When YZr2O5Cl (P2_1/c, no. 14) is calculated with r²SCAN+rVV10, the cell volume per atom is 13.5 Å3/atom.
We ran DFT-r2SCAN on Pd3Hg7 (Immm) and found that its calculated band gap is 0.00 eV.
We ran DFT-r2SCAN on HfVO4 (C2/m, no. 12) (remark: the magnetic order is undecided) and found that its maximum local moment m_max is 0.79 μ_B, its μ_0M_s is 0.16 T and its energy change from FM to the most stable non-FM ordering is 1 meV per magnetic atom.
When Sc15VRu8OsPt7(21-31) surface (R3m, no. 160) is calculated with DFT-r2SCAN, the E_surf is 2.05 J/m2.
We ran r²SCAN+rVV10 on ZnSn(BO3)2 (R-3, no. 148) and found that its crystallographic density D_x is 5.25 g/cc, its decomposition energy ΔE_d (compound minus competing phases) is 6 meV per atom and its cohesive energy is 5.74 eV atom⁻¹.
When the (201) surface of Nb2O5 (C2/m) is calculated with r²SCAN+rVV10, the E_surf is 0.78 J/m2.
We ran r²SCAN+rVV10 on Mg4CdTe5 (P3m1) and found that its crystallographic density D_x is 4.18 g/cc, its decomposition energy ΔE_d (compound minus competing phases) is 1 meV per atom and its cohesive energy is 3.04 eV atom⁻¹.
We ran DFT-r2SCAN on Y3AmGe3 (R3c) (remark: the magnetic order is undecided) and found that its maximum local moment m_max is 6.29 μ_B, its μ_0M_s is 0.00 T, its abs(P(E_F)) is 0.00 % and its energy change from FM to the most stable non-FM ordering is -1 meV per magnetic atom.
We ran DFT-PBEsol on HfZr2Pd2 (P4/nmm) and found that its cell volume per atom is 18.7 Å3/atom.
We ran HSE06+D3 on BeO (R3m, no. 160) and found that its calculated smallest valence-to-conduction band separation at the same k-point is 9.86 eV, its crystallographic density D_x is 3.12 g/cc and its decomposition energy ΔE_d (compound minus competing phases) is -2864 meV per atom. When BeO (P63mc) is measured, the band gap is 10.6 eV. When BeO (wurtzite, P63mc) is measured, the density is 3.03 g/cm³.
When Mg3ZnN2F2 (Imm2, no. 44) is calculated with r²SCAN+rVV10, the crystallographic density D_x is 3.94 g/cc, the decomposition energy ΔE_d (compound minus competing phases) is 65 meV per atom and the cohesive energy is 4.14 eV atom⁻¹.
When CaCeAlGeO6 (R3, no. 146) is calculated with r²SCAN+U (remark: the magnetic order is undecided), the net magnetic moment μ is 0.10 Bohr magnetons per atom.
We ran r²SCAN+rVV10 on Ca2ZnAs2 (Cmc2_1, no. 36) and found that its shear modulus is 34 GPa and its modulus of elasticity is 85 GPa.
When Mn2FeCr5N8 (P4/mmm, no. 123) is calculated with DFT-r2SCAN, the B_0 is 249 GPa.
We ran DFT-HSE06 on Rb6Mg2O5 (P4_2/mnm, no. 136) and found that its ΔH_f is -1.42 eV atom⁻¹.
When PbCd2Br6 (R-3m) is calculated with DFT-HSE06, the calculated smallest valence-to-conduction band separation at the same k-point is 3.44 eV.
When FeNiPt (Imm2) is calculated with r²SCAN, harmonic, the lowest optical phonon frequency ω_opt(Γ) in r2SCAN (< 0 if imaginary) is 137 cm-1, the highest optical phonon frequency at the Gamma point calculated with r2SCAN without LO/TO splitting is 231 cm-1, the lowest cell-doubling phonon frequency (r2SCAN, negative if imaginary) is 58 cm-1, the wavenumber of the largest imaginary mode at the r²SCAN level (written as negative, 0 if absent) is 0 cm-1, the ω_max (r2SCAN) is 276 cm-1 and the avg. phonon freq. (DFT, r2SCAN) is 167 cm-1.
When Nd2MgPd2 (P4/mbm) (face: (0 0 1)) is calculated with a learned potential, on slabs that it relaxed and DFT didn't, the area-weighted surface energy of the Wulff shape (MLIP-relaxed slabs, no DFT relaxation) is 1.22 J/m2, the fractional contribution of the dominant facet family to the Wulff surface area, using MLFF-relaxed rather than DFT-relaxed slabs is 35 %, the equilibrium crystal shape (ECS) flatness (slabs relaxed by ML potential, not DFT) is 1, the elongation of the equilibrium crystal shape from slabs relaxed with a machine-learned potential rather than DFT is 1.02, the sphericity of the equilibrium crystal shape from slabs relaxed with a machine-learning potential rather than DFT is 0.96 and the proportion of the equilibrium habit covered by {001} faces, based on MLP-relaxed slabs without DFT re-relaxation is 2 %.
We ran r²SCAN+rVV10 on CsBO2(10-11) surface (R-3c, no. 167) and found that its E_surf is 0.31 J/m2.
We ran DFT-HSE06 on CsIn2GaTh3Te3 (C2/m, no. 12) and found that its calculated band gap is 0.00 eV.
We ran a learned potential, on a structure that the potential relaxed and DFT didn't on Tl4TiS4 (P21/m) and found that its MLIP-relaxed volume (no DFT relaxation) is 27.27 Å3/atom, its energy of formation ΔE_f from a machine-learned interatomic potential at the geometry optimized with that potential rather than DFT is -0.695 eV atom⁻¹ and its machine-learned force field energy above the hull of competing phases (MLFF-optimised geometry, not optimised by DFT) is 21 meV per atom.
When Ac3Se4(100) surface (I-43d, no. 220) is calculated with DFT-r2SCAN, the E_surf is 0.62 J/m2.
When half-Heusler MgPtSn(331) surface is calculated with DFT-r2SCAN, the E_surf is 1.05 J/m2.
We ran r²SCAN+rVV10 on HgZnIn2Ga2Sn2As2P6 (P1, no. 1) and found that its hydrogenic donor binding energy is 4.3 meV, its donor Bohr radius is 118.6 Å and its total (electronic + ionic) dielectric constant ε_0 for screening of a point charge is 14.2.